Calculated properties

Compound, Space group, System, Theory, Distance from the S defect atom to the nearest Si site of the perfect lattice [Å]
titanium disilicide, Fddd, "one added atom of sulfur, on the Si sublattice, displacing the host Si, axes ordered a < b < c", DFT-r2SCAN, 0.05